Simulation summary

Q: What does PET-MAD-S 1.6 (machine-learned potential) give for Al₃CdLa₆Zn₂ (Cmmm)?
A: The Hill shear modulus is 11.33 GPa, the modulus of elasticity (Hill average) is 31.40 GPa, the Γ-point frequency of the computational cell's topmost phonon branch is 195.1 cm-1, the mixing enthalpy with respect to P4/mmm La₂AlCd and P4/mmm La₂AlZn is 7.069 meV/atom, the Voigt-Reuss-Hill Poisson ratio ν_VRH is 0.385 and the longitudinal wave speed cL in a polycrystal is 3.235 km/s.

Q: What does SevenNet-l3i5 (machine-learned potential) give for Cd₃Pt₂Sr (P6/mmm)?
A: The Hill shear modulus is 26.32 GPa, the modulus of elasticity (Hill average) is 71.24 GPa, the elastic stiffness coefficient c11 is 97.72 GPa, the elastic stiffness coefficient c12 is 57.92 GPa, the elastic stiffness coefficient c13 is 72.01 GPa and the elastic stiffness coefficient c33 is 162.7 GPa.

Task: estimate the SevenNet-0 (machine-learned potential) result for Ba₂BrLiO₂ (R3̄m).
Answer: Hill shear modulus 10.71 GPa, modulus of elasticity (Hill average) 29.43 GPa, elastic stiffness coefficient c11 52.82 GPa, elastic stiffness coefficient c12 30.75 GPa, elastic stiffness coefficient c13 28.92 GPa and elastic stiffness coefficient c33 70.04 GPa

Q: What does PET-OMAD-S (machine-learned potential) give for ordered In₀.₅Al₀.₅P₀.₂₅Sb₀.₇₅ (P4̄m2)?
A: The Hill shear modulus is 26.09 GPa, the modulus of elasticity (Hill average) is 66.63 GPa, the elastic stiffness coefficient c11 is 90.73 GPa, the elastic stiffness coefficient c12 is 20.84 GPa, the elastic stiffness coefficient c13 is 37.81 GPa and the elastic stiffness coefficient c33 is 73.58 GPa.

Task: estimate the PBEsol result for AlBiCa₂O₆ (R3).
Answer: Hill shear modulus 59.21 GPa, modulus of elasticity (Hill average) 154.1 GPa, elastic stiffness coefficient c11 239.9 GPa, elastic stiffness coefficient c12 117.0 GPa and elastic stiffness coefficient c13 73.07 GPa

Q: What does PBEsol give for Ba2AgAs (Fm-3m)?
A: The Hill shear modulus is 22.36 GPa, the modulus of elasticity (Hill average) is 55.71 GPa, the elastic stiffness coefficient c11 is 69.59 GPa, the elastic stiffness coefficient c12 is 20.00 GPa, the elastic stiffness coefficient c44 is 20.87 GPa and the Voigt-Reuss-Hill Poisson ratio ν_VRH is 0.246.

Q: What does PBEsol give for ordered GaP₀.₃₇₅As₀.₅Sb₀.₁₂₅ (Pm)?
A: The Hill shear modulus is 44.27 GPa, the modulus of elasticity (Hill average) is 110.1 GPa, the Voigt-Reuss-Hill Poisson ratio ν_VRH is 0.244, the estimated Vickers hardness (empirical correlation) is 6.684 GPa, the longitudinal wave speed cL in a polycrystal is 5.120 km/s and the isotropic aggregate VS is 2.981 km/s.

Task: estimate the PET-OMat-S (machine-learned potential) result for MgTi4SnC2 (P-6m2).
Answer: Hill shear modulus 61.69 GPa, modulus of elasticity (Hill average) 154.7 GPa, elastic stiffness coefficient c11 229.4 GPa, elastic stiffness coefficient c12 66.98 GPa, elastic stiffness coefficient c13 42.49 GPa and elastic stiffness coefficient c33 188.3 GPa

Task: estimate the MACE-MPA-0 (machine-learned potential) result for CoMnRhTa (I4̄m2).
Answer: Hill shear modulus 70.05 GPa, modulus of elasticity (Hill average) 184.8 GPa, Γ-point frequency of the computational cell's topmost phonon branch 228.4 cm-1, Voigt-Reuss-Hill Poisson ratio ν_VRH 0.319, longitudinal wave speed cL in a polycrystal 4.732 km/s and isotropic aggregate VS 2.439 km/s

Q: What does PET-OMat-S (machine-learned potential) give for AlPtTa (Imma)?
A: The Hill shear modulus is 100.7 GPa, the modulus of elasticity (Hill average) is 258.6 GPa, the Voigt-Reuss-Hill Poisson ratio ν_VRH is 0.284, the longitudinal wave speed cL in a polycrystal is 4.862 km/s, the isotropic aggregate VS is 2.670 km/s and the Debye temperature from elastic constants is 353.2 K.

Q: What does PET-MAD-S 1.6 (machine-learned potential) give for CsFrH₂Pt (Cmcm) (remark: doubtful: it relaxed to a cell whose proportions differ from the given one's by over 8%)?
A: The Hill shear modulus is 5.96 GPa, the modulus of elasticity (Hill average) is 14.27 GPa, the Γ-point frequency of the computational cell's topmost phonon branch is 2032 cm-1, the Voigt-Reuss-Hill Poisson ratio ν_VRH is 0.196, the longitudinal wave speed cL in a polycrystal is 1.566 km/s and the isotropic aggregate VS is 0.963 km/s.

Task: estimate the PET-MAD-S 1.6+D3(BJ) (machine-learned potential) result for CaMgRa₂Se₄ (P2/m).
Answer: Hill shear modulus 24.88 GPa, modulus of elasticity (Hill average) 63.27 GPa, Voigt-Reuss-Hill Poisson ratio ν_VRH 0.272, longitudinal wave speed cL in a polycrystal 3.744 km/s, isotropic aggregate VS 2.096 km/s and Debye temperature from elastic constants 222.3 K

Q: What does MACE-MPA-0 (machine-learned potential) give for Cs₂O₆TeTi (Fm3̄m)?
A: The Hill shear modulus is 42.66 GPa, the modulus of elasticity (Hill average) is 113.7 GPa, the elastic stiffness coefficient c11 is 129.8 GPa, the elastic stiffness coefficient c12 is 104.9 GPa, the elastic stiffness coefficient c44 is 90.93 GPa and the Voigt-Reuss-Hill Poisson ratio ν_VRH is 0.333.

Task: estimate the SevenNet-0 (machine-learned potential) result for BaPtSnSi2 (I4mm).
Answer: Hill shear modulus 17.56 GPa, modulus of elasticity (Hill average) 48.12 GPa, elastic stiffness coefficient c11 106.2 GPa, elastic stiffness coefficient c12 59.84 GPa, elastic stiffness coefficient c13 52.48 GPa and elastic stiffness coefficient c33 57.57 GPa

Task: estimate the PBEsol result for Ag₃As₁₁ (Cm).
Answer: Hill shear modulus 21.00 GPa, modulus of elasticity (Hill average) 54.61 GPa, Voigt-Reuss-Hill Poisson ratio ν_VRH 0.300, longitudinal wave speed cL in a polycrystal 3.610 km/s and isotropic aggregate VS 1.929 km/s

Task: estimate the LDA result for BrClLuS₂Sc (Pmm2).
Answer: Hill shear modulus 20.85 GPa, modulus of elasticity (Hill average) 51.29 GPa and Voigt-Reuss-Hill Poisson ratio ν_VRH 0.230

Q: What does PET-OMAD-S (machine-learned potential) give for ordered Ga₀.₅In₀.₅S (R3m)?
A: The Hill shear modulus is 24.09 GPa, the modulus of elasticity (Hill average) is 62.12 GPa, the elastic stiffness coefficient c11 is 84.64 GPa, the elastic stiffness coefficient c12 is 39.50 GPa, the elastic stiffness coefficient c13 is 25.62 GPa and the elastic stiffness coefficient c33 is 91.41 GPa.

Q: What does PET-OMAD-S (machine-learned potential) give for Al₃As₂B₃P₄ (P3m1)?
A: The Hill shear modulus is 55.01 GPa, the modulus of elasticity (Hill average) is 139.3 GPa, the elastic stiffness coefficient c11 is 163.1 GPa, the elastic stiffness coefficient c12 is 54.96 GPa, the elastic stiffness coefficient c13 is 57.66 GPa and the elastic stiffness coefficient c33 is 241.9 GPa.

Q: What does SevenNet-l3i5 (machine-learned potential) give for La₃OZn (Pm3̄m)?
A: The Hill shear modulus is 18.11 GPa, the modulus of elasticity (Hill average) is 48.88 GPa, the elastic stiffness coefficient c11 is 86.06 GPa, the elastic stiffness coefficient c12 is 38.41 GPa, the elastic stiffness coefficient c44 is 15.05 GPa and the Voigt-Reuss-Hill Poisson ratio ν_VRH is 0.350.

Task: estimate the MACE-MPA-0 (machine-learned potential) result for ordered RbKSe₀.₅S₀.₅ (Pmn2₁).
Answer: Hill shear modulus 9.13 GPa, modulus of elasticity (Hill average) 23.37 GPa, Γ-point frequency of the computational cell's topmost phonon branch 180.0 cm-1, mixing enthalpy with respect to Pnma RbKS and Pnma RbKSe 3.927 meV/atom, Voigt-Reuss-Hill Poisson ratio ν_VRH 0.280 and longitudinal wave speed cL in a polycrystal 3.236 km/s

Task: estimate the PET-OMAD-S (machine-learned potential) result for CaHfN2 (R-3m).
Answer: Hill shear modulus 137.7 GPa, modulus of elasticity (Hill average) 325.1 GPa, elastic stiffness coefficient c11 376.5 GPa, elastic stiffness coefficient c12 81.97 GPa, elastic stiffness coefficient c13 63.25 GPa and elastic stiffness coefficient c33 355.5 GPa

Q: What does MACE-MPA-0 (machine-learned potential) give for KOSbSr₂ (P4/mmm)?
A: The Hill shear modulus is 28.29 GPa, the modulus of elasticity (Hill average) is 69.76 GPa, the elastic stiffness coefficient c11 is 78.18 GPa, the elastic stiffness coefficient c12 is 32.93 GPa, the elastic stiffness coefficient c13 is 21.32 GPa and the elastic stiffness coefficient c33 is 84.42 GPa.

Q: What does PET-OMat-S (machine-learned potential) give for Sr5CaAg4In2 (C2/m)?
A: The Hill shear modulus is 14.90 GPa, the modulus of elasticity (Hill average) is 38.21 GPa, the Voigt-Reuss-Hill Poisson ratio ν_VRH is 0.282, the longitudinal wave speed cL in a polycrystal is 3.096 km/s, the isotropic aggregate VS is 1.706 km/s and the Debye temperature from elastic constants is 180.6 K.

Task: estimate the PET-OMAD-S (machine-learned potential) result for GaNaO₄Si (I4̄).
Answer: Hill shear modulus 25.65 GPa, modulus of elasticity (Hill average) 65.81 GPa, elastic stiffness coefficient c11 92.27 GPa, elastic stiffness coefficient c12 31.09 GPa, elastic stiffness coefficient c13 40.42 GPa and elastic stiffness coefficient c33 56.10 GPa

Task: estimate the PBEsol result for Ag₂AlBSe₄ (I4̄).
Answer: Hill shear modulus 17.69 GPa, modulus of elasticity (Hill average) 49.05 GPa, elastic stiffness coefficient c11 95.87 GPa, elastic stiffness coefficient c12 62.88 GPa, elastic stiffness coefficient c13 61.73 GPa and elastic stiffness coefficient c33 84.98 GPa

Task: estimate the PET-OMat-S (machine-learned potential) result for Ag₂BeSnTe₄ (I4̄2m).
Answer: Hill shear modulus 15.67 GPa, modulus of elasticity (Hill average) 41.72 GPa, elastic stiffness coefficient c11 53.93 GPa, elastic stiffness coefficient c12 36.41 GPa, elastic stiffness coefficient c13 32.73 GPa and elastic stiffness coefficient c33 59.21 GPa

Q: What does PET-OMat-S (machine-learned potential) give for C₂NbTa₂ (C2/c)?
A: The Hill shear modulus is 125.7 GPa, the modulus of elasticity (Hill average) is 319.2 GPa, the Voigt-Reuss-Hill Poisson ratio ν_VRH is 0.269, the longitudinal wave speed cL in a polycrystal is 5.749 km/s, the isotropic aggregate VS is 3.231 km/s and the Debye temperature from elastic constants is 452.9 K.

Task: estimate the MACE-MPA-0 (machine-learned potential) result for Hg₅MgSe₂Te₄ (P3m1).
Answer: Hill shear modulus 13.73 GPa, modulus of elasticity (Hill average) 36.60 GPa, elastic stiffness coefficient c11 60.62 GPa, elastic stiffness coefficient c12 28.40 GPa, elastic stiffness coefficient c13 21.93 GPa and elastic stiffness coefficient c33 62.64 GPa

Q: What does PET-OMat-S (machine-learned potential) give for Nb2CuRh (C2/m)?
A: The Hill shear modulus is 48.44 GPa, the modulus of elasticity (Hill average) is 133.9 GPa, the Γ-point frequency of the computational cell's topmost phonon branch is 261.4 cm-1, the mixing enthalpy with respect to P2/m NbRh and P2/m NbCu is -24.81 meV/atom, the Voigt-Reuss-Hill Poisson ratio ν_VRH is 0.382 and the longitudinal wave speed cL in a polycrystal is 5.194 km/s.

Q: What does PBEsol give for Pb3Sn2Se4Te (R3m)?
A: The Hill shear modulus is 30.19 GPa, the modulus of elasticity (Hill average) is 75.88 GPa, the elastic stiffness coefficient c11 is 90.57 GPa, the elastic stiffness coefficient c12 is 25.18 GPa, the elastic stiffness coefficient c13 is 40.41 GPa and the elastic stiffness coefficient c33 is 74.62 GPa.

Task: estimate the PET-OMAD-S (machine-learned potential) result for SnSi7Ge2 (Cm).
Answer: Hill shear modulus 42.29 GPa, modulus of elasticity (Hill average) 107.1 GPa, Γ-point frequency of the computational cell's topmost phonon branch 477.7 cm-1, mixing enthalpy with respect to Imm2 SnGe₉ and Imm2 SnSi₉ 8.751 meV/atom, Voigt-Reuss-Hill Poisson ratio ν_VRH 0.266 and estimated Vickers hardness (empirical correlation) 6.386 GPa

Task: estimate the SevenNet-0 (machine-learned potential) result for RuMo5Al2 (P-4m2).
Answer: Hill shear modulus 75.89 GPa, modulus of elasticity (Hill average) 206.0 GPa, elastic stiffness coefficient c11 384.1 GPa, elastic stiffness coefficient c12 178.1 GPa, elastic stiffness coefficient c13 161.4 GPa and elastic stiffness coefficient c33 398.6 GPa